Computed values

* wurtzite AlN [P6_3mc], pair made of a Ca-on-Al substitution and a B-on-Al substitution, charge -1, Cs symmetry, local vibrational mode: the 3rd highest of 3, mostly of atoms other than the defect's B, in a phonon gap: PBEsol at r2SCAN's lattice (remark: its lab check passed, but had no case like this) harmonic wavenumber 598 cm-1
* alpha-quartz SiO2 [P3221], Mg on Si's site next to Mg on Si's site, in its lowest form at each charge: hybrid DFT (HSE06) (remark: depends on the cell's size; not checked against measurements) pressure coefficient of the transition level's height above the valence band (0/-1) 92 meV/GPa, pressure coefficient of the transition level's depth below the conduction band (0/-1) 13 meV/GPa
* H out-diffusion at the Co/Si-terminated CoSi(100) surface, 1.3 H/nm², most stable site at 2.15–4.3 Å depth → most stable site at depth ≤ 2.15 Å: RPBE on rescaled rev-vdW-DF2 geometries (remark: not checked against measurements; not the effective barrier, as the route passes a lower minimum that would trap the atom) energy of the saddle point relative to the starting site (without zero-point energy) 0.32 eV
* 2H-WSe2 (P63/mmc) with Br on 1.56% of the Se sites (5.0×10²⁰ cm⁻³), bulk layered crystal, periodic array of neutral dopants, at the undoped r2SCAN+rVV10 lattice, no spin-orbit coupling: r2SCAN on r2SCAN+rVV10 geometries (remark: not checked against measurements) Fermi level above the conduction band edge (undoped host with as many electrons in rigid bands) 0.132 eV, density of states at the Fermi level (undoped host with as many electrons in rigid bands) 6e+21 per eV per cm³